DFT results

r2SCAN+SOC predicts that barium iridium palladium oxide (BaIrPdO6) [No. 149] has a magnetization M of 0.30 μB per atom.
MACE-MPA-0 (machine-learned potential) gives ordered Ba0.5Sr0.5Te [No. 160] a shear modulus (VRH average) of 18.66 GPa, a VRH Young's modulus of 46.50 GPa, a C11 of 52.27 GPa, a C12 of 19.07 GPa, a C13 of 17.23 GPa and a C33 of 63.74 GPa.
mBEEF gives ordered Mo0.25W0.75N [No. 38] (remark: doubtful: it includes the strain energy of another functional's geometry) a formation energy per atom of -0.07 eV/atom.
rMS-RPBEl gives strontium silver copper germanide (SrAgCuGe2) [No. 119] a formation energy per atom of -0.35 eV/atom.
optB88-vdW predicts that intermetallic Mo3W2Ru [No. 123] (lattice fixed to that of Ta3W2Ru) has a mean density of states in a window of roughly ±0.2 eV centred on E_F of 1.056 states/eV per atom.
r2SCAN+SOC gives Au3SeF2 [No. 71] a formation energy per atom of -0.39 eV/atom.
In the lab, CaF2 (Fm-3m) shows a refractive index of 1.43 (typical value). HSE06+BSE predicts that calcium fluoride [No. 62] has a refractive index n at 589 nm with electron-hole interaction of 1.606.
HSE06 gives intermetallic BaNi3 [No. 166] (+2% [0001] uniaxial strain) (remark: without LO-TO splitting) a highest optical phonon frequency at Γ of 142 cm-1.
N12 predicts that intermetallic Ir2CoNi [No. 12] (+1.5% [100] uniaxial strain, lateral dimensions fixed) has a mean density of states in a window of roughly ±0.2 eV centred on E_F of 1.494 states/eV per atom, a Fermi-surface average of v_F of 3.020 10⁵ m/s, a spin polarization around the Fermi energy of -10.96 %, a maximum local spin moment of 1.397 Bohr magnetons, an energy difference ΔE with respect to the unstrained lattice of 3.745 meV per atom and a σ (uniaxial, tension positive) of 6.659 GPa.
WC gives silver(III) oxide [No. 43] a calculated energy gap of 0.25 eV.
WC predicts that intermetallic Fe2Co [No. 164] (+3% isotropic strain within the (0001) plane) has a magnetization M of 2.32 μB per atom.
HSE06 predicts that ordered Mg0.375Hg0.125Zn0.5Se [No. 156] has an electron effective mass of 0.15 mₑ.
HSE03 gives Cu3Zn2Al [Cmmm] (remark: without LO-TO splitting) a highest optical phonon frequency at Γ of 284 cm-1.
HISS+SOC gives ordered PbS0.25Te0.75 [No. 166] a calculated E_g^dir of 0.267 eV.
LDA predicts that intermetallic Ta2Pb [No. 139] (-3.6% isotropic strain within the (110) plane) has a cell volume per atom of 18.2 Å³/atom.
optB88-vdW predicts that CaRh2GeP [No. 107] has a cell volume per atom of 17.1 Å³/atom.
PBEsol predicts that SrCa5P3At3 [Cm] has a lowest optical phonon frequency at Γ (imaginary shown as negative) of 48.72 cm-1, a mean high-frequency relative permittivity of 6.632 and a direction-averaged n(0) of 2.575.
r2SCAN-L gives YNi3Al2 [Cmmm] (remark: doubtful: it includes the strain energy of another functional's geometry) a formation energy per atom of -0.60 eV/atom.
r2SCAN predicts that intermetallic TiTaHfRu3 [No. 156] has a mean density of states in a window of roughly ±0.2 eV centred on E_F of 0.570 states/eV per atom, an orientationally averaged unscreened plasma frequency of 4.091 eV, an in-plane Drude plasma frequency of 3.927 eV, a c-axis Drude plasma frequency of 4.401 eV, a direction-averaged resistivity scaling figure of merit (ρ_0λ) of 14.77 10⁻¹⁶ Ω m² and a resistivity–mean free path product in the basal plane of 15.74 10⁻¹⁶ Ω m².
LDA gives TiMo3S2Se6 [No. 156] a mean density of states in a window of roughly ±0.4 eV centred on E_F of 0.158 states/eV per atom.
MACE-MPA-0 (machine-learned potential) gives ordered ZnSn0.5Si0.5N2 [No. 82] (-1% isotropic strain within the (001) plane) an energy difference ΔE with respect to the unstrained lattice of 1.439 meV per atom and a mean in-plane normal stress in the tension-positive convention of -1.891 GPa.
HSE06 gives francium cesium indium sulfide (FrCsIn2S4) [No. 5] a calculated energy gap of 3.41 eV.
LDA gives intermetallic BaAuZn2Ga [No. 44] (under 2 GPa pressure) a mean density of states in a window of roughly ±0.2 eV centred on E_F of 0.540 states/eV per atom.
r2SCAN+rVV10 gives BaCaS4 [P2/c] an electron effective mass of 0.70 mₑ.